DFT results

When Cl substituting for S (site 4 of 7) in SnGa4S7 in Pc (1 in 14) is calculated with LAK (remark: doubtful: it includes the strain energy of another functional's geometry), the ΔE_sub is 1.49 eV.
When Hg incorporated on the Zn sublattice (site 4 of 4) in MgZn2O3 in Pm (1 out of 16) is calculated with PBEsol, the ΔE_sub is 2.69 eV.
When Br substituting for P in black P in Cmce (1 in 24) is calculated with PET-MAD-S 1.6 (machine-learned potential) (remark: doubtful: it includes the strain energy of another functional's geometry), the ΔE_sub is 2.21 eV.
We ran r2SCAN on Pt incorporated on the Zn sublattice in zinc silicate phase II (1 out of 8) and found that its ΔE_sub is 5.42 eV.
When In incorporated on the Cd sublattice in Mg2CdZnTe4 in Amm2 (1 out of 4) is calculated with TM (remark: doubtful: it includes the strain energy of another functional's geometry), the ΔE_sub is 1.02 eV.
When Pb incorporated on the Ba sublattice (11-fold site) in Ba2PN3 in P-1 (1 out of 12) is calculated with PBEsol, the ΔE_sub is 2.86 eV.
When Pb incorporated on the Cu sublattice (site 2 of 3) in Cu2GaAlO4 in Imm2 (1 out of 8) is calculated with HSE06 (remark: doubtful: it includes the strain energy of another functional's geometry), the ΔE_sub is 2.06 eV.
When Hg incorporated on the Zn sublattice (next to 4 Ir and 6 Zn) in LaIr4Zn8 in C2/m (1 out of 16) is calculated with PET-MAD-S 1.6 (machine-learned potential), the ΔE_sub is 1.08 eV.
We ran HSE06 on Ga incorporated on the Sn sublattice (next to 1 Ge and 3 Sn) in Sn5Ge2Si5 in Pm (1 out of 10) (remark: doubtful: it includes the strain energy of another functional's geometry) and found that its ΔE_sub is -0.25 eV.
When Sn substituting for Ga (4-fold site) in Sr2Pt4Ga3Bi in C222 (1 in 9) is calculated with PET-OMat-S (machine-learned potential), the ΔE_sub is 0.04 eV.
When K substituting for Sr in BaSrZnAl in R3m (1 in 7) is calculated with PET-MAD-S 1.6 (machine-learned potential), the ΔE_sub is 0.83 eV.
When Te substituting for S in a sheet of InBiS (1 in 12) is calculated with PBEsol, the ΔE_sub is 0.47 eV.
We ran PBEsol on Cd incorporated on the vanadium sublattice in wakefieldite (yttrium orthovanadate) (1 out of 6) and found that its ΔE_sub is 12.24 eV.
When Ge substituting for Te in Sb2Se2Te in R3m (1 in 7) is calculated with r2SCAN+D3(BJ), the ΔE_sub is 1.50 eV.
We ran PBEsol on Ca incorporated on the La sublattice in SrLaAuIn in F-43m (1 out of 8) and found that its ΔE_sub is 0.16 eV.
When Cu incorporated on the Ti sublattice in baddeleyite-type titania (1 out of 8) is calculated with r2SCAN+D3(BJ), the ΔE_sub is 10.31 eV.
When P incorporated on the N sublattice in Zr2N2Se in P6_3/mmc (1 out of 16) is calculated with LDA (remark: doubtful: it includes the strain energy of another functional's geometry), the ΔE_sub is 4.40 eV.
When Bi incorporated on the Sb sublattice (3-fold site) in BaSb3 in C2/m (1 out of 24) is calculated with MACE-MPA-0 (machine-learned potential), the ΔE_sub is 0.14 eV.
We ran rVV10 on Cd substituting for Bi in skippenite (Bi2Se2Te) in R-3m (1 in 14) and found that its ΔE_sub is 0.38 eV.
We ran PET-OMat-S (machine-learned potential) on Sb incorporated on the Si sublattice in Cu2MnSiSe4 in I-42m (1 out of 4) and found that its ΔE_sub is 1.13 eV.
When Sb incorporated on the Zn sublattice in Cd2ZnWO6 in P2_1/c (1 out of 4) is calculated with SG4 (remark: doubtful: it includes the strain energy of another functional's geometry), the ΔE_sub is 1.95 eV.
We ran N12 on Ta substituting for Nb in Ba4Nb2O9 in P63/m (1 in 4) and found that its ΔE_sub is -0.51 eV.
We ran HSE06 on N incorporated on the S sublattice (site 4 of 4) in ZrMoS4 in P-3m1 (1 out of 32) (remark: doubtful: it includes the strain energy of another functional's geometry) and found that its ΔE_sub is 2.54 eV.
We ran HSE06 on Ga incorporated on the Al sublattice (site 4 of 4) in CaMg3Al8 in P3m1 (1 out of 24) (remark: doubtful: it includes the strain energy of another functional's geometry) and found that its ΔE_sub is -0.15 eV.